ordered InAs0.5Sb0.5 (I-42d, No. 122) / r2SCAN meta-GGA / shear modulus (Hill average): 25.24 GPa / Young's modulus (Hill average): 64.75 GPa / elastic constant C11: 72.17 GPa / elastic constant C12: 38.42 GPa / elastic constant C13: 38.71 GPa / elastic constant C33: 71.48 GPa
SnGeSiO6 (P312) / rigid-ion Morse (force field) / shear modulus (Hill average): 135.2 GPa / Young's modulus (Hill average): 342.9 GPa / elastic constant C11: 461.3 GPa / elastic constant C12: 183.7 GPa / elastic constant C13: 141.6 GPa / elastic constant C33: 377.0 GPa
Bi2Te2S (C2/m, No. 12) / r2SCAN+D3(BJ) / shear modulus (Hill average): 18.99 GPa / Young's modulus (Hill average): 47.26 GPa / Poisson's ratio (Hill average): 0.244
ScPtSn (P6_3mc, No. 186) / MACE-MPA-0 (machine-learned potential) / shear modulus (Hill average): 29.41 GPa / Young's modulus (Hill average): 79.59 GPa / elastic constant C11: 158.0 GPa / elastic constant C12: 118.5 GPa / elastic constant C13: 63.87 GPa / elastic constant C33: 86.28 GPa
Mg4NiRhCo2Sb4 (I222) / MACE-MPA-0 (machine-learned potential) / shear modulus (Hill average): 24.56 GPa / Young's modulus (Hill average): 65.82 GPa / highest zone-centre vibration of the computed cell: 245.2 cm⁻¹ / energy of mixing from Mg2RhCoSb2 and Mg2NiCoSb2 in the Ibam structure: 7.039 meV/atom / Poisson's ratio (Hill average): 0.340 / longitudinal speed of sound in a polycrystal: 3.996 km/s
Ti5Rh4Pt (P4/mmm, No. 123) / PET-OMat-S (machine-learned potential) / shear modulus (Hill average): 52.45 GPa / Young's modulus (Hill average): 143.7 GPa / elastic constant C11: 258.3 GPa / elastic constant C12: 125.4 GPa / elastic constant C13: 161.2 GPa / elastic constant C33: 250.5 GPa
Ba2SrNb2O8 (R-3m, No. 166) / SevenNet-l3i5+D3(BJ) (machine-learned potential) / shear modulus (Hill average): 14.16 GPa / Young's modulus (Hill average): 39.89 GPa / elastic constant C11: 92.81 GPa / elastic constant C12: 40.60 GPa / elastic constant C13: 65.33 GPa / elastic constant C33: 188.5 GPa
V5Rh4Pd (P4/mmm) / PET-OMAD-S (machine-learned potential) / shear modulus (Hill average): 99.47 GPa / Young's modulus (Hill average): 260.6 GPa / elastic constant C11: 412.9 GPa / elastic constant C12: 84.70 GPa / elastic constant C13: 180.0 GPa / elastic constant C33: 344.7 GPa